First-principles data

Formula	Case	Theory	Remark	Quadrupole coupling C_Q of ¹¹⁵In [MHz]
non-crystalline InGaZnO4	In atom (bonded to 5 O; to 6 O without the defect; 2.46 Å from the defect) at an O vacancy holding one H (charge -1; as H on metal; the missing O was bonded to 2 In and 2 Zn; nearest metals In at 2.0 Å, Zn at 2.0 Å, In at 2.5 Å, Zn at 2.8 Å and Ga at 3.6 Å)	LAK on r²SCAN geometries	such values missed their lab check, which had only other elements; a learned potential made the glass; it may ionize in a larger cell; metals trap two of the electrons, and in HSE06 such forms are almost never as stable as charge +1; the sign means little, as η is near 1	242